1. Ti4CrBi2 (I4/mcm, no. 140): r2SCAN, with independent particles film's extinction coefficient k at 365 nm 3.06, film's refractive index n at 365 nm 3.11
2. Cu2Te2Se (P-1): r2SCAN volume 24.4 Å³ per atom